In2PAs (space group R3m) | GFN1-xTB (tight binding) | V/N: 27.2 Å3/atom
tetragonal EuSrVO4 (space group I4mm), +1% [100] uniaxial strain | PBEsol | V/N: 12.7 Å3/atom
rhombohedral NaLiNb2O6 (space group R3) | PBE | V/N: 12.4 Å3/atom
TaVS5 (space group I4mm), at 3 GPa | SevenNet-l3i5 (machine-learned potential) | V/N: 30.1 Å3/atom